{"compound": "ZrAuAl", "space_group": "F-43m, cubic", "method": "DFT-r2SCAN", "V/N [Å^3/atom]": 20.8}
{"compound": "SrMgIr", "space_group": "Pnma, orthorhombic", "method": "DFT-r2SCAN", "unscreened free-carrier plasma energy ħω_p [eV]": 3.11, "lowest bare plasma energy over all polarisations [eV]": 2.85, "energy of the lowest plasmon mode [eV]": 7.40, "solar absorptance of an opaque sample [%]": 46, "daylight transmission at 10 nm thickness [%]": 28, "width of the hyperbolic frequency range [eV]": 0.00}
{"compound": "Ba2CoF6", "space_group": "P-1, triclinic", "method": "r2SCAN+U", "V/N [Å^3/atom]": 15.1}
{"compound": "Nb2Au", "space_group": "Fmmm, orthorhombic", "method": "DFT-r2SCAN", "average Bader charge of Nb [e]": 0.44, "average Bader charge of Au [e]": -0.88}
{"compound": "Cu3Au5", "space_group": "Cmmm, orthorhombic", "method": "DFT-r2SCAN", "ε2 at 3 eV excluding the intraband (Drude) term": 7.8, "ε2 at 5 eV excluding the intraband (Drude) term": 4.9}
{"compound": "Sr2RhZn3Ga4", "space_group": "P-4m2", "method": "DFT-r2SCAN", "ε2 at 3 eV excluding the intraband (Drude) term": 11, "ε2 at 5 eV excluding the intraband (Drude) term": 5.8}
{"compound": "FrV(SO4)2", "space_group": "P-3, trigonal", "method": "r2SCAN+U", "average spin moment per V atom including induced moments [Bohr magnetons]": 2}
{"compound": "Ba2MgSbAs", "space_group": "Cmc21", "method": "r2SCAN+rVV10 shifted to the HSE06 gap", "calculated optical absorption onset relative to Eg [eV]": 0.34, "direct absorption onset at α = 10 μm⁻¹ [eV]": 2.21, "direct-transition absorption coefficient α(589 nm) [per μm]": 4.9, "ideal solar cell efficiency η (thickness L = 0.5 μm, direct absorption) [%]": 20.9}